compound  case  method  remark  isotropic aggregate bulk modulus, (K_V + K_R)/2 [GPa]  Hill average of the shear modulus, μ_H [GPa]
tetragonal P42/nmc phase of HfO2 with Gd (6.25% of cation sites) and Ti (3.12% of cation sites), charge-balanced by vacancies on 1.56% of the O sublattice  zero stress, one Hf29Gd2TiO63 special quasirandom structure (SQS)  r2SCAN+rVV10  not checked against measurements  206  53
anion-doped polar o-HfO2 with 6.25% of the anion sites occupied by N and 3.12% of the O sites vacant as charge compensation  Hf32O58N4 supercell, zero stress  r2SCAN+rVV10  not checked against measurements  230  109